[PET-OMAD-S (machine-learned potential)] ordered GeSe0.25S0.75, ultrathin sheet: alloy formation energy referenced to the corresponding GeSe and GeS sheets = 5.169 meV per atom
[PET-OMAD-S (machine-learned potential)] ordered GeSe0.75S0.25, ultrathin sheet: alloy formation energy referenced to the corresponding GeSe and GeS sheets = 3.484 meV per atom